Computed values

formula  symmetry  system  functional  lowest optical-branch frequency at the BZ center (negative for an imaginary mode) [cm^-1]
Ti2CuAl3  R-3m  +2.25% biaxial strain in the (11-20) plane, other dimensions held  HSE06  110.6
Co₂HfSi₂  #139  +2% biaxial strain in the (110) plane, other dimensions held  PET-OMat-S (machine-learned potential)  113.2